ZnSe (F-43m) at a substitutional Ga doping level of 3.4×10²⁰ cm⁻³ (Zn-site dopant fraction x = 1.56%), periodic dopants in charge state q = 0, undoped lattice parameters from r2SCAN, w/o SOC / r2SCAN (remark: the same calculation in HSE06 missed its lab check) / Burstein–Moss shift of the undoped host at the same electron concentration in the rigid-band approximation: 0.953 eV / rigid-band electron optical effective mass of the undoped host at equal carrier density: 0.300 m₀ / unscreened free-carrier plasma energy from rigid filling of the undoped host's conduction bands to the same electron concentration: 1.26 eV
ZnSe (F-43m) at a substitutional Li doping level of 3.4×10²⁰ cm⁻³ (Zn-site dopant fraction x = 1.56%), periodic dopants in charge state q = 0, undoped lattice parameters from r2SCAN, w/o SOC / TASK on r²SCAN geometries (remark: the same calculation in HSE06 missed its lab check) / blue shift of the absorption edge: 0.182 eV / hole optical effective mass: 0.712 m₀ / ħω_p: 0.816 eV
InSb (F-43m) at a substitutional Zn doping level of 2.3×10²⁰ cm⁻³ (In-site dopant fraction x = 1.56%), neutral dopants in a periodic supercell, lattice constants fixed at the undoped r2SCAN+rVV10 values, without SOC / TASK on r²SCAN geometries (remark: the same calculation in HSE06 missed its lab check) / blue shift of the absorption edge: 0.268 eV / hole optical effective mass: 0.356 m₀ / ħω_p: 0.934 eV
CdTe (F-43m) with Al on 1.56% of the Cd sites (2.3×10²⁰ cm⁻³), periodic array of neutral dopants, at the undoped r2SCAN+rVV10 lattice, no spin-orbit coupling / TASK on r²SCAN geometries (remark: the same calculation in HSE06 missed its lab check) / Burstein–Moss shift of the undoped host at the same electron concentration in the rigid-band approximation: 0.731 eV / rigid-band electron optical effective mass of the undoped host at equal carrier density: 0.298 m₀ / unscreened free-carrier plasma energy from rigid filling of the undoped host's conduction bands to the same electron concentration: 1.02 eV